DFT results

r2SCAN on HSE06 geometries predicts that chlorine at the oxygen position complexed with yttrium at the zirconium position (Cl<sub>O</sub>–Y<sub>Zr</sub>) in monoclinic zirconia in #14 (charge +1, spin 1/2, on the O site with 3 Zr at a mean 2.09 Å, about C1 symmetry, nucleus: Zr with 6 O at 2.04 to 2.23 Å and 1 Cl at 2.57 Å, 4.92 Å from the atom with the most spin) (remark: this charge is never the stable one) has a quadrupole coupling eQVzz/h of ⁹¹Zr of -41.3 MHz and a net spin on the atom (in its Voronoi cell) of 0.015 electrons.
r2SCAN on HSE06 geometries gives Li on Zn's site next to S on O's site in wurtzite ZnO in P63mc (charge 0, spin 1/2, about Cs symmetry) (remark: this charge is never the stable one) a net spin on all the Li atoms of 0.02 electrons, a net spin on all the O atoms of 0.50 electrons, a net spin on all the S atoms of 0.37 electrons and a net spin on all the Zn atoms of 0.11 electrons.
HISS + transition-state theory with r2SCAN prefactors predicts that an O vacancy in amorphous Ga-Zn oxide (Ga:Zn = 1:1) (mean over sites) (remark: a learned potential made the glass; not checked against measurements; in r2SCAN it would probably ionise first at most sites; a larger cell would probably lower r2SCAN's barrier at some sites) has a log10 of the lowest-barrier hop's rate per second (charge 0, the vacancy moves, at 100 °C) of -15.1, a log10 of the lowest-barrier hop's rate per second (charge 0, the vacancy moves, at 250 °C) of -6.9 and a log10 of the lowest-barrier hop's rate per second (charge 0, the vacancy moves, at 400 °C) of -2.3.
r2SCAN gives an ordered alloy with Se on 1 of 16 Ru sites in Ru in P63/mmc (neutral Ru15Se cell of symmetry Pm, in tension along [0001], other stresses relaxed) (remark: run without spin, though a magnetic state lies lower at the highest stress; the cell distorts with no load, and only one orientation of that was followed) a transverse strain (along [2-1-10], at 1% tensile strain) of -0.3 %, a transverse strain (along [2-1-10], at 2.5% tensile strain) of -0.6 %, a transverse strain (along [2-1-10], at 5% tensile strain) of -1.0 %, a transverse strain (along [2-1-10], at 7.5% tensile strain) of -1.4 %, a transverse strain (along [2-1-10], at 8.8% tensile strain) of -1.6 % and a transverse strain (along [2-1-10], at 10% tensile strain) of -1.8 %.
PBE0-D3(BJ)/SMD//B3LYP-D4 predicts that the reaction in which HF cleaves the Hf–N bond of HfF<sub>3</sub>-NHHf(OH)<sub>3</sub>, a model fragment of an oxidised hafnium nitride surface, in an aqueous medium (3 added explicit waters, c(etchant) = 1 mol/L, via initial addition of the new group to the metal) (remark: this method missed its lab check; includes the metal's uptake of water; the metal may hold too few waters; forms with a further bridge, which can be much lower, were left out) has a Gibbs energy of the reactant complex relative to the separated reactants (25 °C) of -157.5 kJ/mol, a Gibbs energy of the first transition state relative to the separated reactants (Hf-F forms, 25 °C) of -118.0 kJ/mol, a Gibbs energy of the intermediate relative to the separated reactants (with the bond whole and a new group other than water on the metal, 25 °C) of -206.1 kJ/mol, a Gibbs energy of the second transition state relative to the separated reactants (Hf-N breaks, 25 °C) of -142.2 kJ/mol and a Gibbs energy of the product complex relative to the separated reactants (25 °C) of -255.6 kJ/mol.
harmonic transition-state theory on optB88-vdW//rev-vdW-DF2 predicts that chlorine loss from adsorbed SiH<sub>3</sub>Cl (SiH<sub>3</sub>Cl* → SiH<sub>3</sub>* + Cl*) on the Si-terminated C54-TiSi<sub>2</sub>(111) slab carrying 3.7 preadsorbed N(CH<sub>3</sub>)<sub>2</sub>/nm² (supercell area of 1.36 nm²) (remark: the same calculation in rev-vdW-DF2 missed its lab check on clean surfaces' barriers; an adsorbed state may be short-lived; it may split as it lands; the layer rearranges into a higher form than its reference, and a lower one may exist) has a log10 of the forward rate constant in s⁻¹ (200 °C) of 2.1, a log10 of the forward rate constant in s⁻¹ (300 °C) of 3.6 and a log10 of the forward rate constant in s⁻¹ (400 °C) of 4.6.
r2SCAN+rVV10 gives the band of the O-H stretch of weakly hydrogen-bonded OH bonded to three La (the higher in wavenumber of 2 such; one mode per cell) at the reacting site before the step O-H* + O-HfCl3* → (O)2HfCl2* + HCl (earlier: HfCl4 binds at O-H and loses Cl as HCl) on hydroxylated hexagonal La2O3(0001), with 10.0 OH per nm² (1.2 nm² cell) (remark: such values missed their lab check in r2SCAN+rVV10; one of several forms of this termination; rough for a hydrogen-bonded group) an anharmonic wavenumber (Morse estimate) of 3564 cm-1.
HSE06 ΔSCF on r2SCAN+rVV10 geometries predicts that an F atom (in F2N; bonded to N; accepting an H bond from O; one of 2 alike) of reacted NF3 (split into F2N (on Ge) and F (on Si)) on Si<sub>0.5</sub>Ge<sub>0.5</sub>(100) with Si–OH and Ge–H on every dimer, alternating sides along the dimer row (adsorbate coverage of 0.82 per nm²) (remark: not checked against measurements; one random arrangement of the alloy; other products may be lower; less sure, as electrons probably drifted into a level that the hole pulls down) has a core-level F 1s binding-energy shift (relative to F bonded to N in gaseous NF3) of -4.53 eV.
LAK on r2SCAN geometries gives an O atom (bonded to 2 Ga and 1 Zn; 3.28 Å from the defect) at an O vacancy holding one H (charge -1; as H on metal; the missing O was bonded to 2 In, 1 Ga and 1 Zn; nearest metals Zn at 2.0 Å, In at 2.2 Å, In at 2.3 Å, Ga at 2.5 Å and Ga at 3.3 Å) in a-InGaZnO (In:Ga:Zn = 4:1:1) (remark: such values missed their lab check; a learned potential made the glass; it may ionize in a larger cell; metals trap two of the electrons, and in HSE06 such forms are almost never as stable as charge +1) a quadrupole coupling C_Q of ¹⁷O of 4.73 MHz.
r2SCAN on r2SCAN+rVV10 geometries predicts that a Pbcn HfO<sub>2</sub> (111) slab in vacuum (5 cation layers) (indices based on a 4.9 × 5.7 × 5.2 Å unit cell, -3% in-plane biaxial strain, no adsorbates) (remark: not checked against measurements; it may have no barrier to the lower form; only metastable) has a surface energy (mean of both faces, relative to the equally strained crystal) of 1.42 J/m2, an energy relative to the bulk monoclinic (P21/c) phase without strain of 571.8 meV per cation and a magnitude of the difference between its faces' vacuum levels of 0.75 eV.
ωB97M-V//r2SCAN+rVV10 predicts that the ligand transfer F* + Hacac → acac* + HF, which hands acac to a top Hf atom (originally bonded to 6 F) on (-111) HfF<sub>4</sub> (1.78 nm² supercell) (remark: not checked against measurements) has an adsorption energy before reaction (negative if bound) of -1.71 eV, a reaction energy (from the separated reactants to the separated products) of -0.95 eV, a reaction energy (from the separated reactants to the adsorbed products, before desorption) of -1.43 eV and a desorption energy of the gaseous product of 0.48 eV.
r2SCAN predicts that rhenium at the indium position (Re<sub>In</sub>) in cubic indium oxide (In site surrounded by 6 O atoms averaging 2.19 Å away, m<sub>tot</sub>(q = +4) = 0 μB, m<sub>tot</sub>(q = +3) = 1 μB) has a mass-weighted displacement ΔQ between the charge states (+4/+3) of 1.54 amu^½ Å and a largest displacement of an atom between the charge states (+4/+3) of 0.09 Å.